Task: estimate the r²SCAN+rVV10 result for KBSe3 in Cc.
Answer: electron density of states mass 3.5 m_e, effective density of conduction states at 300 K 1.6e+20 per cm³, distance to the next conduction band 0.00 eV, hole mass 1.1 m_e, hole density of states mass 1.7 m_e and effective density of valence states at 300 K 5.6e+19 per cm³

Q: What does r²SCAN+U give for FeCuNa2O4 in P2/m?
A: The electron density of states mass is 5.9 m_e, the effective density of conduction states at 300 K is 3.6e+20 per cm³, the distance to the next conduction band of its spin is 0.52 eV, the hole mass is 2.3 m_e, the hole density of states mass is 4.2 m_e and the effective density of valence states at 300 K is 2.1e+20 per cm³.